Calculations on Ba₂NF in R3̄m, no. 166 ((0001)-plane biaxial strain: +1.6%) with r2SCAN meta-GGA yield a volume of 23.3 Å³/atom.
With r2SCAN+rVV10, we obtain for TiCu₂Pt₂ in I4/mmm, no. 139 a volume of 14.0 Å³/atom.